{"compound": "glassy Ga₂O₃", "system": "O atom (bonded to 3 Ga; 2.79 Å from the defect) (the lower in coupling of 2 such) at an O vacancy holding one H (charge +1; as H on metal; the missing O was bonded to 3 Ga; nearest metals Ga at 1.9 Å, Ga at 2.2 Å, Ga at 2.2 Å, Ga at 3.2 Å and Ga at 3.4 Å)", "method": "HSE06 on r²SCAN geometries", "remark": "such values missed their lab check; a learned potential made the glass", "¹⁷O C_Q [MHz]": 4.78}
{"compound": "In-Ga-Zn oxide (amorphous, 2:1:3 metal atomic ratio)", "system": "O atom (bonded to 1 In, 1 Ga and 1 Zn; to 1 In, 1 Ga and 2 Zn without the defect; 3.36 Å from the defect) at an O vacancy (charge +2; the missing O was bonded to 2 In and 1 Zn; nearest metals Zn at 2.3 Å, In at 2.3 Å, In at 2.8 Å, In at 3.1 Å and In at 3.2 Å)", "method": "HSE06 on r²SCAN geometries", "remark": "such values missed their lab check; a learned potential made the glass", "¹⁷O C_Q [MHz]": 4.90}
{"compound": "amorphous In-Ga-Zn oxide (In:Ga:Zn = 1:3:2)", "system": "O atom (bonded to 2 Ga and 2 Zn; 3.65 Å from the defect) at an O vacancy (charge +2; the missing O was bonded to 2 Ga and 1 Zn; nearest metals Ga at 1.9 Å, Zn at 2.6 Å, Ga at 2.6 Å, Ga at 3.3 Å and Zn at 3.4 Å)", "method": "r2SCAN", "remark": "such values missed their lab check; a learned potential made the glass", "¹⁷O C_Q [MHz]": 2.59, "electric-field-gradient (EFG) asymmetry η": 0.47}
{"compound": "amorphous InGaZnO4 of low density (5.24 g/cm³)", "system": "O atom (neighbours Ga at 1.86 Å (which has 3 O), Zn at 1.99 Å (4 O), In at 2.09 Å (5 O); 2.78 Å from the defect) at an O vacancy (charge 0; the missing O was bonded to 2 Ga and 1 Zn; nearest metals Ga at 1.3 Å, Ga at 1.5 Å, Zn at 3.1 Å, Ga at 3.9 Å and In at 3.9 Å)", "method": "r2SCAN", "remark": "such values missed their lab check; a learned potential made the glass", "¹⁷O C_Q [MHz]": 5.61, "electric-field-gradient (EFG) asymmetry η": 0.28}
{"compound": "In-Ga-Zn oxide (amorphous, 1:2:1 metal atomic ratio)", "system": "O atom (bonded to 3 Ga; 3.20 Å from the defect) at interstitial H (charge -1; as H on metal; nearest metals Zn at 1.6 Å, Ga at 1.8 Å, Ga at 2.6 Å, Ga at 3.2 Å and In at 3.2 Å)", "method": "HSE06 on r²SCAN geometries", "remark": "such values missed their lab check; a learned potential made the glass; usually not the lowest form at this charge; includes a lasting rearrangement of the glass", "¹⁷O C_Q [MHz]": 5.35}
{"compound": "a-InGaO (In:Ga = 2:1)", "system": "O atom (bonded to 3 In and 1 Ga; 2.40 Å from the defect) at interstitial H (charge -1; as H on metal; nearest metals Ga at 1.7 Å, In at 1.9 Å, Ga at 3.0 Å, In at 3.2 Å and In at 3.4 Å)", "method": "HSE06 on r²SCAN geometries", "remark": "such values missed their lab check; a learned potential made the glass; the structure isn't a minimum in HSE06; usually not the lowest form at this charge", "¹⁷O C_Q [MHz]": -2.33}
{"compound": "amorphous Ga-Zn oxide (Ga:Zn = 5:1)", "system": "O atom (bonded to 3 Ga at 1.86 to 1.90 Å) (the 3rd highest in coupling of 3 such), defect-free, quenched sample 7", "method": "LAK on r²SCAN geometries", "remark": "such values missed their lab check; a learned potential made the glass", "¹⁷O C_Q [MHz]": 5.19}
{"compound": "a-GaZnO (Ga:Zn = 1:5)", "system": "O atom (bonded to 4 Zn; 1.81 Å from the defect) at an O vacancy (charge +2; the missing O was bonded to 4 Zn; nearest metals Zn at 1.6 Å, Zn at 1.9 Å, Zn at 2.2 Å, Zn at 2.5 Å and Zn at 3.1 Å)", "method": "r2SCAN", "remark": "such values missed their lab check; a learned potential made the glass; includes a lasting rearrangement of the glass", "¹⁷O C_Q [MHz]": 2.62, "electric-field-gradient (EFG) asymmetry η": 0.55}